First-principles data

At the r2SCAN meta-GGA level, L12 NbCo₃ (Pm3̄m) (no spin) shows a density ρ of 9.59 g cm⁻³, an energy of cohesion of 5.13 eV per atom and a DOS at the Fermi level of 0.67 per eV per atom.
According to r2SCAN+rVV10, Cs₅CuN₂ (Cmcm) has a cell volume per atom of 45 A^3/atom.